Relaxed structures from a DFT study of these cases:
- an O vacancy with added H near the interface of amorphous HfO2 on amorphous SiO2
- an O vacancy near the interface of amorphous HfO2 on amorphous SiO2

They can include metastable forms and reference structures, such as a clean host or a free molecule. Learned potentials proposed many of the starting structures, and made any amorphous part.

A periodic cell (HHf40O149Si35, charge +2, net moment 1 μB), relaxed in r2SCAN:
225
Lattice="11 0 0 0 11 0 0 0 24.3671" pbc="T T T"
O 7.011 3.625 0.135
Hf 8.004 7.342 0.074
Si 7.997 2.315 0.166
Hf 3.216 10.696 0.237
O 0.703 8.589 0.436
O 1.142 3.266 0.561
O 7.038 1.174 0.902
Hf 4.303 7.559 0.891
O 9.322 2.768 1.029
Hf 10.584 4.665 1.11
O 6.221 8.031 1.238
Hf 10.753 10.193 1.226
O 1.508 0.201 1.329
O 8.707 5.736 1.274
O 9.012 8.636 1.423
Hf 7.294 10.039 1.499
O 3.914 0.807 1.852
O 3.348 9.203 1.905
O 9.102 0.134 1.979
Hf 2.207 2.096 2.023
O 0.561 5.936 2.344
O 4.175 3.269 2.36
Hf 5.663 1.865 2.526
O 3.383 6.655 2.466
O 7.38 2.917 2.874
Hf 7.782 4.899 2.921
O 5.799 10.725 2.859
O 0.268 1.705 3.01
O 0.214 9.053 2.971
Hf 9.285 1.908 3.061
O 9.768 4.17 3.176
Hf 1.675 7.619 3.276
O 1.785 3.664 3.377
O 5.835 5.43 3.396
O 7.638 9.242 3.372
Hf 3.818 4.899 3.526
Hf 9.365 8.256 3.495
Hf 3.681 10.431 3.504
O 2.621 1.079 3.953
O 8.201 6.625 3.978
Hf 0.324 5.021 4.348
O 8.251 0.634 4.362
O 5.515 1.613 4.512
O 2.759 8.77 4.545
O 2.174 5.988 4.631
O 10.895 7.088 4.577
Hf 6.661 10.24 4.813
Hf 1.135 2.068 4.936
O 9.97 2.461 5.185
O 7.469 4.425 5.183
O 4.65 10.271 5.247
O 3.917 3.862 5.285
Hf 6.529 6.326 5.288
O 6.141 8.297 5.373
O 9.284 8.949 5.454
O 0.283 0.256 5.563
O 4.515 6.343 5.617
O 1.273 3.883 5.851
O 10.081 5.263 6.043
Hf 9.246 0.42 6.096
Hf 4.516 2.09 6.129
Hf 4.197 8.424 6.208
Hf 8.818 3.718 6.381
Hf 9.883 7.302 6.445
O 2.448 1.544 6.588
Hf 2.828 5.222 6.558
O 7.388 10.648 6.669
O 7.888 6.602 6.904
Hf 0.985 10.302 7.138
O 8.431 1.896 7.161
O 0.529 8.281 7.155
O 5.99 2.842 7.32
O 2.855 9.677 7.38
O 4.91 0.589 7.53
O 3.317 6.994 7.647
O 1.201 5.72 7.834
O 10.026 10.524 7.798
O 3.47 3.769 7.91
O 5.128 8.784 7.999
Hf 6.834 0.957 8.182
Hf 2.092 2.244 8.44
O 8.889 4.258 8.427
O 5.635 5.755 8.399
O 0.318 3.036 8.477
Hf 1.684 7.607 8.727
O 1.196 0.424 8.807
Hf 7.682 6.09 8.889
O 9.695 6.786 8.924
Hf 4.089 10.415 9.017
Hf 5.301 3.823 9.052
Hf 10.874 4.811 9.116
Hf 4.808 7.398 9.423
O 8.609 1.088 9.547
O 3.582 1.468 9.549
O 6.152 10.52 9.571
O 3.151 8.629 9.72
O 6.332 2.217 9.828
O 6.906 7.667 9.764
O 0.45 9.036 9.76
Hf 10.32 10.939 9.799
O 7.028 4.592 10.116
Hf 8.257 2.985 10.229
O 0.846 6.396 10.259
O 3.474 6.117 10.589
O 9.108 9.404 10.644
O 4.25 3.766 10.739
H 3.847 5.165 10.678
Hf 10.267 7.707 10.726
O 9.973 4.013 10.861
Hf 7.086 9.423 10.942
O 10.777 1.276 11.222
O 5.13 8.5 11.261
O 3.976 10.784 11.289
Hf 4.219 1.915 11.49
O 8.777 6.669 11.648
Hf 1.908 5.787 12.012
O 7.379 10.932 12.149
Si 4.183 9.458 12.184
O 8.344 2.398 12.284
Hf 10.421 2.733 12.444
O 2.546 2.154 12.463
O 0.452 7.217 12.511
O 5.752 1.917 12.754
O 2.855 8.797 12.848
Si 7.223 1.31 12.944
O 7.131 8.192 12.907
Si 8.253 7.011 13.119
O 0.761 4.42 13.21
O 3.204 6.083 13.461
O 5.148 9.812 13.47
Si 1.916 1.579 13.842
O 2.082 10.991 13.855
O 0.351 1.918 13.962
O 7.674 5.778 13.976
O 9.406 7.773 13.978
Si 10.989 7.52 14.069
Si 6.152 8.743 14.153
Si 2.21 9.456 14.211
O 7.647 1.057 14.488
O 9.594 4.141 14.511
O 0.763 8.826 14.54
O 5.35 7.41 14.569
Si 4.261 6.178 14.669
Si 0.169 4.64 14.752
O 4.995 4.729 14.784
O 2.778 2.225 15.024
O 0.312 6.237 14.981
O 7.184 9.491 15.147
Si 8.263 4.867 15.191
O 3.135 9.238 15.497
Si 7.822 10.934 15.638
O 7.167 3.851 15.789
O 0.683 3.938 16.086
Si 5.559 3.915 16.08
O 3.524 6.4 16.099
O 9.374 10.93 16.125
O 4.985 2.417 16.297
O 8.806 5.812 16.378
Si 3.441 1.962 16.466
O 3.2 0.451 16.939
O 0.431 1.395 16.921
Si 3.464 9.87 16.946
O 7.028 0.312 16.985
O 5.027 9.721 17.201
Si 0.986 2.889 17.302
Si 10.094 0.61 17.423
O 5.061 4.714 17.413
O 2.588 2.874 17.505
Si 4.311 6.158 17.498
O 5.53 7.199 17.652
Si 8.969 5.772 17.994
Si 6.272 10.322 17.996
O 2.656 9.063 18.074
O 9.209 1.739 18.203
O 10.342 6.503 18.411
O 8.836 4.258 18.498
O 7.139 9.037 18.479
O 10.376 10.476 18.544
O 0.262 3.325 18.681
O 3.268 6.48 18.686
O 7.81 6.54 18.752
Si 6.595 7.547 18.806
Si 9.704 3.034 19.05
Si 2.689 7.918 19.218
O 5.911 0.159 19.322
O 1.207 7.713 19.729
Si 10.695 7.217 19.822
Si 9.842 10.142 20.044
O 9.806 8.533 20.174
O 5.956 7.337 20.271
O 8.372 10.743 20.342
O 3.609 8.435 20.462
Si 6.913 0.395 20.567
O 9.507 2.849 20.65
O 7.047 1.982 20.788
O 10.478 6.125 21.014
O 10.856 10.841 21.112
Si 4.708 7.549 21.267
Si 8.197 2.772 21.597
O 3.959 6.189 21.722
O 6.213 10.746 21.863
O 7.66 4.239 22.007
O 1.012 7.483 22.495
O 5.347 8.338 22.548
Si 0.363 0.284 22.57
O 0.908 1.829 22.579
Si 10.646 6.545 22.576
O 2.521 4.063 22.765
O 5.115 4.115 22.792
Si 3.811 5.074 22.904
O 1.677 10.251 22.926
O 8.451 1.977 23.009
O 9.377 7.392 23.069
Si 6.073 9.702 23.052
Si 6.609 4.555 23.205
Si 1.876 2.768 23.499
Si 1.554 8.625 23.457
O 10.815 5.336 23.648
O 6.701 6.088 23.622
O 7.478 9.376 23.809
O 10.365 10.951 23.77
O 3.123 8.586 23.866
O 2.973 1.753 24.152
O 3.831 5.881 24.302
O 5.182 10.326 24.264

A periodic cell (HHf40O149Si35, charge +1), relaxed in r2SCAN:
225
Lattice="11 0 0 0 11 0 0 0 24.3671" pbc="T T T"
O 6.95 3.696 0.128
Hf 8.003 7.359 0.117
Hf 3.26 10.812 0.145
Si 7.902 2.372 0.193
O 1.145 3.255 0.523
O 0.676 8.773 0.481
Hf 4.301 7.674 0.81
O 6.948 1.262 0.96
O 9.259 2.8 1.015
Hf 10.583 4.642 1.111
O 1.605 0.292 1.198
O 6.221 8.05 1.204
Hf 10.778 10.439 1.331
O 8.715 5.832 1.426
O 8.984 8.718 1.379
Hf 7.221 10.083 1.466
O 3.962 0.922 1.794
O 3.346 9.282 1.849
O 8.973 0.16 1.963
Hf 2.203 2.12 2.006
O 0.667 5.901 2.226
O 3.482 6.754 2.413
O 4.182 3.417 2.466
Hf 5.644 1.985 2.64
O 0.154 1.424 2.85
O 0.21 9.169 2.942
O 5.785 10.798 2.897
O 7.37 3.047 2.95
Hf 9.232 1.912 3.059
Hf 1.668 7.684 3.147
O 9.833 4.149 3.175
Hf 7.917 5.004 3.163
O 1.518 3.483 3.337
O 7.544 9.199 3.313
Hf 9.343 8.338 3.389
Hf 3.71 10.478 3.444
Hf 4.068 5.144 3.591
O 6.019 5.57 3.571
O 2.541 1.036 3.848
Hf 0.433 5.024 4.267
O 8.388 6.706 4.282
O 8.181 0.643 4.353
O 10.971 7.144 4.356
O 2.246 6.013 4.521
O 2.76 8.788 4.45
O 5.424 1.689 4.599
Hf 6.651 10.191 4.824
Hf 1.145 2.024 4.933
O 10.018 2.359 5.114
O 4.653 10.246 5.202
O 3.982 3.92 5.257
O 9.338 9.139 5.298
O 7.656 4.471 5.395
O 6.172 8.243 5.418
O 4.524 6.347 5.494
O 0.307 0.219 5.639
O 1.371 3.909 5.739
Hf 6.607 6.284 5.683
Hf 9.228 0.364 6.049
O 10.223 5.313 5.96
Hf 4.168 8.417 6.07
Hf 9.926 7.345 6.165
Hf 4.529 2.24 6.282
O 2.501 1.63 6.521
Hf 9.103 3.651 6.484
Hf 2.863 5.205 6.489
O 7.327 10.696 6.681
O 8.154 6.879 7.011
O 0.521 8.169 7.069
O 8.457 1.864 7.159
Hf 0.866 10.196 7.203
O 2.776 9.677 7.438
O 6.012 2.919 7.548
O 3.365 7.034 7.474
O 4.926 0.636 7.561
O 1.313 5.659 7.809
O 5.157 8.891 7.806
O 9.87 10.393 7.792
O 0.135 3.091 7.86
O 3.503 3.73 7.883
O 6.014 5.832 7.92
Hf 6.846 1.006 8.214
Hf 1.931 2.266 8.408
O 8.938 4.327 8.395
Hf 1.796 7.572 8.639
O 0.956 0.527 8.72
Hf 7.916 6.091 8.89
Hf 10.976 4.696 9.002
Hf 4.107 10.408 8.965
Hf 5.232 4.037 9.172
O 9.934 6.592 9.152
Hf 5.065 7.488 9.199
O 3.372 1.345 9.535
O 0.52 9.009 9.626
O 6.213 10.463 9.564
O 8.515 1.148 9.663
O 7.048 7.672 9.743
O 3.324 8.508 9.682
O 4.172 5.814 9.802
Hf 10.204 10.832 9.78
O 6.027 2.263 10.061
O 7.003 4.65 10.097
O 1.323 6.333 10.24
Hf 8.101 2.944 10.551
O 9.197 9.282 10.73
O 10.025 3.76 10.774
Hf 10.531 7.626 10.806
O 3.964 3.745 10.992
Hf 7.155 9.383 10.984
O 4.102 10.691 11.249
O 10.858 0.964 11.263
O 5.216 8.398 11.305
Hf 4.23 1.782 11.41
Hf 2.949 5.494 11.365
Hf 0.546 2.737 11.526
O 8.971 6.583 11.689
Si 4.27 9.399 12.213
O 7.342 10.888 12.221
O 1.509 4.44 12.301
O 7.911 2.46 12.397
O 2.381 1.785 12.46
O 0.59 7.255 12.459
O 5.481 1.649 12.916
O 2.829 9.063 12.89
O 7.369 8.129 12.971
Si 7.041 1.24 13.05
H 1.2 4.942 13.089
O 3.663 6.251 13.062
Si 8.434 6.871 13.163
O 5.259 9.665 13.503
Si 1.776 1.475 13.946
O 0.572 2.662 14.009
O 7.729 5.644 13.953
Si 0.205 7.092 13.999
O 1.288 10.926 14.04
O 9.622 7.386 14.153
Si 6.337 8.669 14.171
Si 2.028 9.467 14.26
O 0.479 5.477 14.422
Si 4.405 6.202 14.498
O 7.492 1.013 14.594
O 5.591 7.323 14.649
O 9.408 3.811 14.712
O 4.938 4.671 14.698
O 1.039 8.265 14.744
Si 10.99 3.958 14.917
O 2.813 1.837 15.088
Si 8.236 4.798 15.248
O 7.312 9.431 15.207
O 3.089 9.669 15.441
Si 7.842 10.908 15.702
O 3.497 6.489 15.834
O 7.062 3.961 15.958
O 9.415 0.007 16.125
Si 5.453 3.943 16.065
O 4.967 2.421 16.3
O 0.431 3.825 16.439
O 8.922 5.753 16.361
Si 3.466 1.908 16.566
Si 3.467 9.952 16.972
O 7.107 0.205 17.104
O 0.51 1.27 17.091
O 5.033 9.686 17.124
O 3.318 0.512 17.319
O 4.805 4.75 17.315
Si 4.093 6.205 17.334
Si 10.082 0.578 17.497
Si 0.996 2.77 17.541
O 2.595 2.918 17.487
O 5.293 7.207 17.709
Si 8.972 5.765 17.98
O 2.585 9.055 17.96
Si 6.243 10.219 18.026
O 9.246 1.759 18.25
O 2.949 6.468 18.444
O 10.212 6.672 18.456
O 7.054 8.905 18.523
O 9.046 4.285 18.574
O 7.61 6.343 18.554
O 10.244 10.408 18.596
Si 6.472 7.415 18.782
O 0.37 3.115 18.984
Si 2.586 7.921 19.112
Si 9.754 2.996 19.181
O 5.811 0.065 19.331
O 1.136 7.846 19.749
Si 10.639 7.295 19.885
Si 9.727 10.158 20.121
O 5.952 7.18 20.289
O 3.647 8.377 20.262
O 9.722 8.559 20.325
O 8.242 10.732 20.366
Si 6.789 0.395 20.573
O 9.416 2.804 20.742
O 6.935 1.988 20.751
O 10.504 6.154 21.036
O 10.716 10.933 21.146
Si 4.668 7.527 21.198
Si 8.062 2.761 21.62
O 3.844 6.221 21.658
O 6.091 10.801 21.896
O 7.558 4.247 21.984
O 0.871 1.902 22.526
O 5.277 8.366 22.466
Si 0.298 0.369 22.584
Si 10.633 6.564 22.611
O 0.976 7.529 22.579
O 2.449 4.142 22.728
O 5.043 4.199 22.79
Si 3.733 5.148 22.88
O 1.606 10.325 22.863
O 8.284 1.966 23.028
Si 6.057 9.682 23.029
O 9.351 7.39 23.084
Si 6.544 4.614 23.204
Si 1.867 2.809 23.442
Si 1.491 8.739 23.485
O 10.766 5.326 23.649
O 6.684 6.146 23.605
O 7.473 9.364 23.74
O 10.347 0.099 23.832
O 3.083 8.714 23.81
O 3.031 1.81 23.984
O 3.761 5.999 24.242
O 5.228 10.257 24.319

A periodic cell (HHf40O149Si35, charge +1), relaxed in r2SCAN:
225
Lattice="11 0 0 0 11 0 0 0 24.3671" pbc="T T T"
O 6.957 3.695 0.119
Hf 8.001 7.362 0.111
Si 7.906 2.369 0.186
Hf 3.256 10.807 0.157
O 1.138 3.259 0.53
O 0.676 8.764 0.487
Hf 4.295 7.668 0.815
O 6.949 1.263 0.959
O 9.258 2.798 1.018
Hf 10.576 4.646 1.112
O 1.593 0.287 1.212
O 6.215 8.052 1.202
Hf 10.77 10.425 1.33
O 8.707 5.829 1.421
O 8.98 8.713 1.387
Hf 7.216 10.084 1.468
O 3.951 0.922 1.808
O 3.352 9.287 1.852
O 8.97 0.158 1.967
Hf 2.19 2.119 2.014
O 0.649 5.907 2.239
O 3.465 6.752 2.416
O 4.173 3.416 2.469
Hf 5.636 1.984 2.644
O 0.147 1.424 2.873
O 5.779 10.801 2.902
O 7.361 3.044 2.951
O 0.2 9.164 2.952
Hf 9.226 1.912 3.059
O 9.821 4.149 3.179
Hf 7.905 5.002 3.152
Hf 1.656 7.681 3.162
O 1.506 3.486 3.341
O 7.536 9.202 3.317
Hf 9.331 8.335 3.401
Hf 3.699 10.48 3.453
Hf 4.053 5.14 3.589
O 6.005 5.568 3.565
O 2.528 1.036 3.863
Hf 0.416 5.023 4.276
O 8.368 6.701 4.274
O 8.175 0.641 4.358
O 10.957 7.145 4.381
O 2.232 6.013 4.525
O 2.761 8.786 4.454
O 5.417 1.695 4.605
Hf 6.639 10.195 4.827
Hf 1.128 2.021 4.944
O 10 2.356 5.119
O 4.643 10.256 5.213
O 3.972 3.922 5.261
O 9.319 9.135 5.314
O 7.637 4.467 5.394
O 6.159 8.249 5.418
O 4.515 6.351 5.495
O 0.292 0.222 5.699
O 1.363 3.908 5.736
Hf 6.595 6.284 5.665
O 10.201 5.312 5.973
Hf 9.21 0.359 6.05
Hf 4.166 8.425 6.078
Hf 9.918 7.348 6.192
Hf 4.517 2.244 6.288
O 2.483 1.625 6.537
Hf 9.081 3.648 6.488
Hf 2.853 5.213 6.485
O 7.31 10.704 6.684
O 8.122 6.878 7.001
O 0.516 8.201 7.073
O 8.452 1.857 7.175
Hf 0.859 10.218 7.273
O 3.341 7.049 7.463
O 2.765 9.721 7.455
O 4.923 0.64 7.569
O 5.991 2.929 7.555
O 0.119 3.103 7.833
O 1.294 5.67 7.784
O 5.14 8.881 7.83
O 9.819 10.364 7.823
O 3.482 3.735 7.887
O 5.975 5.832 7.947
Hf 6.828 1.024 8.221
Hf 1.921 2.289 8.412
O 8.903 4.326 8.401
Hf 1.781 7.567 8.64
O 0.863 0.585 8.803
Hf 7.889 6.101 8.888
Hf 10.951 4.706 8.972
Hf 4.116 10.402 8.979
O 9.909 6.61 9.099
Hf 5.195 4.069 9.193
Hf 5.024 7.465 9.227
O 3.343 1.335 9.535
O 0.499 9.029 9.609
O 6.23 10.477 9.566
O 8.548 1.17 9.691
O 7.023 7.675 9.745
O 3.294 8.519 9.683
O 4.083 5.816 9.813
Hf 10.129 10.81 9.75
O 6.025 2.265 10.055
O 6.975 4.672 10.116
O 1.256 6.336 10.214
Hf 8.08 2.977 10.557
O 10.031 3.686 10.727
O 9.181 9.276 10.731
Hf 10.532 7.608 10.793
O 3.976 3.748 11.009
Hf 7.133 9.373 10.994
O 4.124 10.691 11.246
O 5.199 8.392 11.298
Hf 4.254 1.79 11.402
Hf 2.852 5.471 11.44
O 10.837 0.841 11.501
Hf 0.642 2.844 11.506
O 8.976 6.561 11.653
O 1.437 4.415 12.208
Si 4.275 9.402 12.218
O 7.368 10.893 12.211
H 0.013 0.281 12.274
O 2.402 1.772 12.447
O 7.908 2.471 12.398
O 0.619 7.309 12.428
O 5.491 1.636 12.917
O 2.833 9.091 12.894
Si 7.054 1.238 13.049
O 7.378 8.113 12.95
O 3.665 6.253 13.084
Si 8.455 6.858 13.138
O 5.283 9.651 13.494
O 7.745 5.64 13.931
Si 1.817 1.498 13.952
O 0.64 2.67 14.047
Si 0.247 7.084 13.974
O 1.263 10.949 13.979
O 9.651 7.387 14.096
Si 6.358 8.649 14.166
Si 2.022 9.491 14.257
O 0.533 5.55 14.484
Si 4.417 6.189 14.508
O 7.52 1.002 14.585
O 9.484 3.86 14.663
O 4.958 4.66 14.701
O 5.608 7.313 14.652
O 1.035 8.297 14.725
Si 0.075 4.029 14.877
O 2.892 1.756 15.081
Si 8.281 4.794 15.219
O 7.339 9.419 15.19
O 3.065 9.734 15.444
Si 7.865 10.894 15.693
O 7.109 3.93 15.91
O 3.528 6.481 15.855
Si 5.502 3.932 16.058
O 9.438 10.993 16.117
O 5.007 2.415 16.312
O 0.45 3.848 16.424
O 8.911 5.764 16.353
Si 3.506 1.895 16.573
Si 3.48 9.959 16.977
O 7.125 0.192 17.091
O 0.532 1.277 17.063
O 5.048 9.677 17.101
O 4.873 4.748 17.316
Si 4.134 6.191 17.345
O 3.355 0.515 17.362
O 2.615 2.924 17.448
Si 10.11 0.58 17.482
Si 1.012 2.785 17.507
O 5.321 7.206 17.725
Si 8.989 5.763 17.969
O 2.609 9.036 17.951
Si 6.256 10.21 18.012
O 9.265 1.754 18.235
O 10.236 6.662 18.445
O 2.988 6.448 18.458
O 7.071 8.904 18.521
O 9.062 4.279 18.555
O 7.643 6.346 18.581
O 10.281 10.416 18.589
Si 6.5 7.413 18.796
O 0.39 3.11 18.96
Si 2.612 7.904 19.108
Si 9.775 2.993 19.162
O 5.827 0.06 19.316
O 1.161 7.825 19.745
Si 10.659 7.287 19.873
Si 9.751 10.159 20.108
O 5.975 7.185 20.305
O 3.665 8.375 20.26
O 9.748 8.559 20.308
O 8.264 10.729 20.348
Si 6.808 0.388 20.557
O 6.952 1.98 20.743
O 9.432 2.802 20.726
O 10.509 6.156 21.034
O 10.73 10.929 21.147
Si 4.681 7.527 21.203
Si 8.079 2.757 21.608
O 3.853 6.223 21.664
O 6.112 10.791 21.88
O 7.57 4.241 21.973
O 0.872 1.901 22.536
O 5.277 8.369 22.476
Si 0.301 0.367 22.588
Si 10.632 6.568 22.607
O 0.977 7.531 22.579
O 2.455 4.139 22.736
O 5.052 4.195 22.781
Si 3.742 5.144 22.88
O 1.61 10.325 22.876
O 8.297 1.967 23.023
Si 6.058 9.688 23.027
O 9.351 7.397 23.082
Si 6.555 4.61 23.192
Si 1.866 2.81 23.451
Si 1.491 8.736 23.49
O 6.694 6.142 23.593
O 10.763 5.332 23.652
O 7.471 9.368 23.748
O 10.347 0.091 23.833
O 3.083 8.708 23.819
O 3.024 1.81 24.006
O 3.773 5.989 24.247
O 5.226 10.277 24.308

A periodic cell (HHf40O149Si35, charge +1), relaxed in r2SCAN:
225
Lattice="11 0 0 0 11 0 0 0 24.3671" pbc="T T T"
O 6.951 3.698 0.101
Hf 8.007 7.363 0.103
Si 7.901 2.376 0.18
Hf 3.266 10.806 0.156
O 1.139 3.26 0.521
O 0.7 8.767 0.499
Hf 4.303 7.664 0.81
O 6.95 1.271 0.959
O 9.253 2.806 1.014
Hf 10.579 4.642 1.109
O 1.604 0.291 1.209
O 6.222 8.048 1.188
Hf 10.778 10.435 1.328
O 8.706 5.84 1.428
O 8.994 8.72 1.371
Hf 7.221 10.089 1.454
O 3.962 0.923 1.804
O 3.361 9.289 1.847
O 8.972 0.16 1.955
Hf 2.204 2.124 2.001
O 0.654 5.907 2.228
O 3.47 6.755 2.412
O 4.175 3.417 2.466
Hf 5.639 1.983 2.649
O 0.143 1.427 2.858
O 5.784 10.8 2.898
Hf 9.22 1.914 3.049
O 7.359 3.054 2.95
O 0.199 9.176 2.95
Hf 1.657 7.688 3.148
O 9.822 4.152 3.174
Hf 7.909 5.009 3.158
O 1.508 3.489 3.329
O 7.531 9.182 3.291
Hf 9.336 8.334 3.379
Hf 3.701 10.479 3.45
Hf 4.054 5.142 3.582
O 6.007 5.57 3.574
O 2.53 1.038 3.849
O 8.163 0.639 4.337
Hf 0.419 5.027 4.265
O 8.375 6.705 4.285
O 10.957 7.149 4.36
O 2.755 8.786 4.449
O 2.233 6.015 4.516
O 5.403 1.698 4.608
Hf 6.648 10.171 4.804
Hf 1.125 2.022 4.921
O 9.998 2.357 5.11
O 4.652 10.239 5.201
O 3.973 3.929 5.258
O 9.301 9.143 5.292
O 7.637 4.466 5.405
O 6.164 8.235 5.421
O 4.507 6.353 5.494
O 0.287 0.221 5.656
O 1.36 3.908 5.729
Hf 6.587 6.273 5.675
Hf 9.21 0.37 6.033
O 10.201 5.316 5.954
Hf 4.165 8.419 6.081
Hf 9.893 7.347 6.16
Hf 4.503 2.247 6.291
O 2.477 1.629 6.52
Hf 9.093 3.65 6.492
Hf 2.854 5.218 6.473
O 7.304 10.685 6.665
O 8.122 6.861 7.01
O 8.412 1.868 7.129
O 0.469 8.202 7.071
Hf 0.825 10.22 7.243
O 4.879 0.618 7.549
O 3.355 7.027 7.482
O 2.73 9.661 7.461
O 5.959 2.901 7.599
O 1.269 5.71 7.744
O 0.111 3.117 7.837
O 5.128 8.874 7.829
O 9.825 10.439 7.807
O 3.464 3.75 7.885
O 5.965 5.819 7.954
Hf 6.809 0.977 8.168
Hf 1.904 2.285 8.393
O 8.943 4.323 8.411
Hf 1.787 7.616 8.614
O 0.911 0.564 8.76
Hf 10.992 4.759 8.944
Hf 7.879 6.069 8.887
Hf 4.086 10.401 8.981
Hf 5.156 4.066 9.221
O 9.884 6.608 9.16
Hf 5.025 7.465 9.241
O 3.333 1.354 9.543
O 6.188 10.463 9.55
O 8.414 1.132 9.62
O 0.502 9.057 9.613
O 3.297 8.522 9.696
O 7.032 7.646 9.768
Hf 10.155 10.885 9.797
O 4.105 5.814 9.856
O 5.973 2.268 10.138
O 6.979 4.619 10.101
O 1.262 6.378 10.182
Hf 7.993 2.869 10.57
O 9.182 9.293 10.741
Hf 10.546 7.66 10.794
O 9.924 3.955 10.934
O 3.881 3.734 11.02
Hf 7.137 9.386 10.973
O 10.594 1.191 11.204
O 5.207 8.401 11.298
O 4.106 10.697 11.252
Hf 4.247 1.785 11.414
H 9.719 4.776 11.448
Hf 0.715 2.785 11.492
Hf 2.801 5.496 11.46
O 9.043 6.469 11.711
O 1.343 4.487 12.185
Si 4.277 9.404 12.22
O 7.315 10.901 12.2
O 2.328 1.754 12.429
O 7.835 2.47 12.427
O 0.627 7.309 12.43
O 7.4 8.1 12.931
O 2.84 9.081 12.892
O 5.439 1.619 12.965
Si 7.003 1.22 13.081
O 3.639 6.242 13.106
Si 8.474 6.852 13.168
O 5.293 9.646 13.493
Si 1.767 1.47 13.96
O 7.745 5.652 13.966
Si 0.262 7.081 13.98
O 1.278 10.921 14.036
O 0.624 2.67 14.058
O 9.667 7.398 14.116
Si 6.367 8.634 14.147
Si 2.039 9.474 14.266
O 0.532 5.547 14.499
Si 4.417 6.182 14.514
O 7.497 0.975 14.601
O 5.612 7.301 14.626
O 9.478 3.871 14.672
O 4.966 4.655 14.703
O 1.063 8.273 14.74
Si 0.071 4.026 14.886
O 2.891 1.769 15.038
Si 8.278 4.795 15.247
O 7.346 9.39 15.184
O 3.112 9.68 15.437
Si 7.864 10.864 15.699
O 7.11 3.922 15.928
O 3.553 6.479 15.873
Si 5.501 3.915 16.057
O 9.434 10.977 16.119
O 5.011 2.394 16.282
O 0.44 3.843 16.436
O 8.902 5.768 16.381
Si 3.506 1.882 16.532
O 0.532 1.264 17.047
Si 3.487 9.936 16.973
O 7.121 0.155 17.096
O 5.045 9.631 17.151
O 3.362 0.5 17.317
O 4.862 4.709 17.323
O 2.62 2.904 17.42
Si 4.171 6.175 17.355
Si 10.115 0.566 17.476
Si 1.02 2.768 17.498
O 5.403 7.146 17.705
Si 9.025 5.754 17.993
O 2.591 9.04 17.952
Si 6.26 10.184 18.035
O 9.274 1.738 18.239
O 10.291 6.641 18.444
O 3.041 6.463 18.475
O 9.094 4.263 18.56
O 7.084 8.889 18.556
O 10.291 10.404 18.585
O 7.713 6.35 18.663
Si 6.534 7.388 18.819
O 0.413 3.077 18.963
Si 2.631 7.914 19.111
Si 9.798 2.972 19.166
O 5.84 0.054 19.327
O 1.192 7.811 19.768
Si 10.687 7.277 19.875
Si 9.766 10.147 20.105
O 5.966 7.153 20.31
O 3.688 8.403 20.255
O 9.77 8.547 20.301
O 8.28 10.719 20.359
Si 6.827 0.388 20.56
O 6.976 1.981 20.731
O 9.458 2.788 20.732
O 10.524 6.148 21.037
O 10.75 10.918 21.141
Si 4.682 7.535 21.202
Si 8.098 2.754 21.604
O 3.831 6.249 21.672
O 6.126 10.809 21.889
O 7.591 4.241 21.963
O 0.888 1.896 22.529
O 5.291 8.378 22.468
Si 0.317 0.362 22.581
Si 10.637 6.568 22.607
O 0.983 7.528 22.589
O 2.463 4.141 22.733
O 5.062 4.212 22.742
Si 3.748 5.15 22.872
O 1.625 10.322 22.878
O 8.302 1.965 23.021
Si 6.068 9.695 23.024
O 9.359 7.403 23.075
Si 6.564 4.615 23.169
Si 1.873 2.812 23.446
Si 1.504 8.733 23.494
O 6.708 6.146 23.574
O 10.759 5.332 23.652
O 7.481 9.373 23.743
O 10.361 0.088 23.826
O 3.098 8.703 23.814
O 3.032 1.817 24.012
O 3.794 5.978 24.25
O 5.238 10.28 24.308
